AlN (aluminum nitride), (10-10) slab, 13.5 Å slab by HSE06@PBE → ionization potential 6.60 eV [lab value: AlN (P63mc): ionisation energy 9.5 eV (air-exposed epitaxial film, unchanged after sputter and anneal, synchrotron ARUPS)]